{"compound": "gaseous Hf(NMe2)⁺", "system": "singlet, cation of: (dimethylamido)hafnium", "method": "ωB97M-V//ωB97X-D3(BJ)", "E(triplet) − E(singlet) [eV]": 0.65}
{"compound": "gaseous W(C6H6)(CO)2", "system": "name: (benzene)dicarbonyltungsten", "method": "r2SCAN-D4//ωB97X-D3(BJ)", "E(triplet) − E(singlet) [eV]": 0.20}